Formula; Space group; Functional; Result
AlY2Sb; Amm2; r2SCAN+rVV10; "unscreened Drude plasma frequency ħω_p 3.55 eV; unscreened plasma energy (minimum over polarisation directions) 2.05 eV; energy of the lowest-lying plasmon 14.57 eV; fraction of incident sunlight absorbed by an opaque specimen 54 %; daylight transmittance of a 10 nm film 37 %; hyperbolic window width 0.15 eV"
Al3Y2; Cmce; r²SCAN; "unscreened Drude plasma frequency ħω_p 3.70 eV; unscreened plasma energy (minimum over polarisation directions) 2.37 eV; energy of the lowest-lying plasmon 13.57 eV; Q_LSP (−ε′/ε″) at 633 nm 0.13; fraction of incident sunlight absorbed by an opaque specimen 43 %; daylight transmittance of a 10 nm film 28 %"
VNi5Zn2; I4/mmm; r²SCAN; "unscreened Drude plasma frequency ħω_p 2.99 eV; unscreened plasma energy (minimum over polarisation directions) 2.82 eV; energy of the lowest-lying plasmon 12.53 eV; Q_LSP (−ε′/ε″) at 633 nm 0.21; fraction of incident sunlight absorbed by an opaque specimen 33 %; daylight transmittance of a 10 nm film 11 %"
Al2NiSc; Cmcm; r²SCAN; "unscreened Drude plasma frequency ħω_p 4.06 eV; unscreened plasma energy (minimum over polarisation directions) 3.16 eV; energy of the lowest-lying plasmon 15.60 eV; Q_LSP (−ε′/ε″) at 633 nm 0.12; fraction of incident sunlight absorbed by an opaque specimen 43 %; daylight transmittance of a 10 nm film 25 %"
SnGaAgSc; Pmmm; r²SCAN; "unscreened Drude plasma frequency ħω_p 5.68 eV; unscreened plasma energy (minimum over polarisation directions) 5.51 eV; energy of the lowest-lying plasmon 13.62 eV; Q_LSP (−ε′/ε″) at 633 nm 0.23; fraction of incident sunlight absorbed by an opaque specimen 36 %; daylight transmittance of a 10 nm film 19 %"
Ca3NiZn3; C2/m; r²SCAN; "unscreened Drude plasma frequency ħω_p 3.50 eV; unscreened plasma energy (minimum over polarisation directions) 2.71 eV; energy of the lowest-lying plasmon 11.05 eV; Q_LSP (−ε′/ε″) at 633 nm 0.76; fraction of incident sunlight absorbed by an opaque specimen 31 %; daylight transmittance of a 10 nm film 36 %"
AlAuFe2; P4mm; r²SCAN; "unscreened Drude plasma frequency ħω_p 5.91 eV; unscreened plasma energy (minimum over polarisation directions) 5.55 eV; energy of the lowest-lying plasmon 16.13 eV; Q_LSP (−ε′/ε″) at 633 nm 0.14; fraction of incident sunlight absorbed by an opaque specimen 35 %; daylight transmittance of a 10 nm film 27 %"
Ag4GeSb3Te8; R-3m; r2SCAN+rVV10; "unscreened Drude plasma frequency ħω_p 3.61 eV; unscreened plasma energy (minimum over polarisation directions) 3.36 eV; energy of the lowest-lying plasmon 15.64 eV; fraction of incident sunlight absorbed by an opaque specimen 38 %; daylight transmittance of a 10 nm film 6 %; hyperbolic window width 0.00 eV"
AlZr4; I4/m; r²SCAN; "unscreened Drude plasma frequency ħω_p 3.46 eV; unscreened plasma energy (minimum over polarisation directions) 3.31 eV; energy of the lowest-lying plasmon 15.87 eV; Q_LSP (−ε′/ε″) at 633 nm 0.12; fraction of incident sunlight absorbed by an opaque specimen 37 %; daylight transmittance of a 10 nm film 18 %"
HfSc2Ge2; P4/mbm; r²SCAN; "unscreened Drude plasma frequency ħω_p 2.85 eV; unscreened plasma energy (minimum over polarisation directions) 2.46 eV; energy of the lowest-lying plasmon 16.36 eV; fraction of incident sunlight absorbed by an opaque specimen 50 %; daylight transmittance of a 10 nm film 30 %; hyperbolic window width 0.00 eV"
Rh5TiHf4; P4/mmm; r²SCAN; "unscreened Drude plasma frequency ħω_p 5.46 eV; unscreened plasma energy (minimum over polarisation directions) 3.92 eV; energy of the lowest-lying plasmon 12.19 eV; Q_LSP (−ε′/ε″) at 633 nm 0.28; fraction of incident sunlight absorbed by an opaque specimen 39 %; daylight transmittance of a 10 nm film 47 %"
RhRuMg2As2; Ibam; r²SCAN; "unscreened Drude plasma frequency ħω_p 2.75 eV; unscreened plasma energy (minimum over polarisation directions) 2.64 eV; energy of the lowest-lying plasmon 18.61 eV; fraction of incident sunlight absorbed by an opaque specimen 54 %; daylight transmittance of a 10 nm film 36 %; hyperbolic window width 0.00 eV"
Sn3InTl3S8; R-3m; r2SCAN+rVV10; "unscreened Drude plasma frequency ħω_p 2.76 eV; unscreened plasma energy (minimum over polarisation directions) 2.58 eV; energy of the lowest-lying plasmon 15.17 eV; fraction of incident sunlight absorbed by an opaque specimen 70 %; daylight transmittance of a 10 nm film 53 %; hyperbolic window width 0.00 eV"
AlScGe; Cmcm; r²SCAN; "unscreened Drude plasma frequency ħω_p 4.07 eV; unscreened plasma energy (minimum over polarisation directions) 3.43 eV; energy of the lowest-lying plasmon 16.22 eV; fraction of incident sunlight absorbed by an opaque specimen 45 %; daylight transmittance of a 10 nm film 20 %; hyperbolic window width 0.00 eV"
Sc2CaS3; P-3m1; r²SCAN; "unscreened Drude plasma frequency ħω_p 3.15 eV; unscreened plasma energy (minimum over polarisation directions) 1.12 eV; energy of the lowest-lying plasmon 2.34 eV; photon-energy span of the clear window above the plasmon 1.65 eV; Q_LSP (−ε′/ε″) at 633 nm 1.5; fraction of incident sunlight absorbed by an opaque specimen 44 %"
Ni3MgY2Ge4; P-4m2; r²SCAN; "unscreened Drude plasma frequency ħω_p 4.50 eV; unscreened plasma energy (minimum over polarisation directions) 3.01 eV; energy of the lowest-lying plasmon 16.04 eV; fraction of incident sunlight absorbed by an opaque specimen 45 %; daylight transmittance of a 10 nm film 32 %; hyperbolic window width 0.00 eV"
Ca4HfNb3N8; R-3m; r²SCAN; "unscreened Drude plasma frequency ħω_p 4.25 eV; unscreened plasma energy (minimum over polarisation directions) 3.34 eV; energy of the lowest-lying plasmon 1.65 eV; photon-energy span of the clear window above the plasmon 0.00 eV; fraction of incident sunlight absorbed by an opaque specimen 58 %; daylight transmittance of a 10 nm film 68 %"
RhLa3Se2; I4/mmm; r2SCAN+rVV10; "unscreened Drude plasma frequency ħω_p 3.53 eV; unscreened plasma energy (minimum over polarisation directions) 2.62 eV; energy of the lowest-lying plasmon 1.33 eV; photon-energy span of the clear window above the plasmon 0.00 eV; fraction of incident sunlight absorbed by an opaque specimen 62 %; daylight transmittance of a 10 nm film 60 %"
Sr2Rh3AgSb4; P-4m2; r²SCAN; "unscreened Drude plasma frequency ħω_p 4.22 eV; unscreened plasma energy (minimum over polarisation directions) 3.16 eV; energy of the lowest-lying plasmon 14.15 eV; Q_LSP (−ε′/ε″) at 633 nm 0.55; fraction of incident sunlight absorbed by an opaque specimen 43 %; daylight transmittance of a 10 nm film 50 %"
Ni5SnSb; P4/mmm; r²SCAN; "unscreened Drude plasma frequency ħω_p 3.94 eV; unscreened plasma energy (minimum over polarisation directions) 3.60 eV; energy of the lowest-lying plasmon 16.63 eV; Q_LSP (−ε′/ε″) at 633 nm 0.67; fraction of incident sunlight absorbed by an opaque specimen 36 %; daylight transmittance of a 10 nm film 33 %"
IrScSrO6; P312; r²SCAN; "unscreened Drude plasma frequency ħω_p 0.92 eV; unscreened plasma energy (minimum over polarisation directions) 0.66 eV; energy of the lowest-lying plasmon 0.76 eV; photon-energy span of the clear window above the plasmon 0.62 eV; fraction of incident sunlight absorbed by an opaque specimen 72 %; daylight transmittance of a 10 nm film 49 %"
Nb5Sb; Cmmm; r²SCAN; "unscreened Drude plasma frequency ħω_p 3.65 eV; unscreened plasma energy (minimum over polarisation directions) 3.24 eV; energy of the lowest-lying plasmon 20.21 eV; Q_LSP (−ε′/ε″) at 633 nm 0.17; fraction of incident sunlight absorbed by an opaque specimen 39 %; daylight transmittance of a 10 nm film 20 %"
Al3Ir2NiTi2Hf; Amm2; r²SCAN; "unscreened Drude plasma frequency ħω_p 1.47 eV; unscreened plasma energy (minimum over polarisation directions) 0.68 eV; energy of the lowest-lying plasmon 17.47 eV; fraction of incident sunlight absorbed by an opaque specimen 43 %; daylight transmittance of a 10 nm film 20 %; hyperbolic window width 0.00 eV"
AgLa3N; Cmcm; r2SCAN+rVV10; "unscreened Drude plasma frequency ħω_p 2.75 eV; unscreened plasma energy (minimum over polarisation directions) 2.28 eV; energy of the lowest-lying plasmon 11.25 eV; Q_LSP (−ε′/ε″) at 633 nm 0.52; fraction of incident sunlight absorbed by an opaque specimen 42 %; daylight transmittance of a 10 nm film 40 %"
MnNbY2Si2; P-4m2; r²SCAN; "unscreened Drude plasma frequency ħω_p 2.18 eV; unscreened plasma energy (minimum over polarisation directions) 2.13 eV; energy of the lowest-lying plasmon 15.95 eV; fraction of incident sunlight absorbed by an opaque specimen 50 %; daylight transmittance of a 10 nm film 26 %; hyperbolic window width 0.00 eV"
ZrSeI; Pmmn; r2SCAN+rVV10; "unscreened Drude plasma frequency ħω_p 3.60 eV; unscreened plasma energy (minimum over polarisation directions) 0.42 eV; energy of the lowest-lying plasmon 1.81 eV; photon-energy span of the clear window above the plasmon 0.07 eV; fraction of incident sunlight absorbed by an opaque specimen 62 %; daylight transmittance of a 10 nm film 57 %"
Ag2SmSi2; I4/mmm; r²SCAN; "unscreened Drude plasma frequency ħω_p 4.43 eV; unscreened plasma energy (minimum over polarisation directions) 4.18 eV; energy of the lowest-lying plasmon 14.68 eV; fraction of incident sunlight absorbed by an opaque specimen 47 %; daylight transmittance of a 10 nm film 32 %; hyperbolic window width 0.00 eV"
HfCoCu; Cmcm; r²SCAN; "unscreened Drude plasma frequency ħω_p 4.11 eV; unscreened plasma energy (minimum over polarisation directions) 3.63 eV; energy of the lowest-lying plasmon 15.18 eV; Q_LSP (−ε′/ε″) at 633 nm 0.01; fraction of incident sunlight absorbed by an opaque specimen 38 %; daylight transmittance of a 10 nm film 17 %"
NiTa4Ge; P4/mcc; r²SCAN; "unscreened Drude plasma frequency ħω_p 2.52 eV; unscreened plasma energy (minimum over polarisation directions) 2.04 eV; energy of the lowest-lying plasmon 19.75 eV; fraction of incident sunlight absorbed by an opaque specimen 44 %; daylight transmittance of a 10 nm film 18 %; hyperbolic window width 0.00 eV"
TiZrSc2O; P4/mmm; r²SCAN; "unscreened Drude plasma frequency ħω_p 2.13 eV; unscreened plasma energy (minimum over polarisation directions) 1.87 eV; energy of the lowest-lying plasmon 8.32 eV; Q_LSP (−ε′/ε″) at 633 nm 0.09; fraction of incident sunlight absorbed by an opaque specimen 43 %; daylight transmittance of a 10 nm film 28 %"
Fe3Ti; Fm-3m; r²SCAN; "unscreened Drude plasma frequency ħω_p 4.81 eV; energy of the lowest-lying plasmon 9.50 eV; fraction of incident sunlight absorbed by an opaque specimen 42 %; daylight transmittance of a 10 nm film 18 %; average interband ε₂ between 800 and 2500 nm 33"
Pd3Pt4Sb; I4/mmm; r²SCAN; "unscreened Drude plasma frequency ħω_p 3.19 eV; unscreened plasma energy (minimum over polarisation directions) 2.94 eV; energy of the lowest-lying plasmon 23.16 eV; Q_LSP (−ε′/ε″) at 633 nm 0.49; fraction of incident sunlight absorbed by an opaque specimen 31 %; daylight transmittance of a 10 nm film 20 %"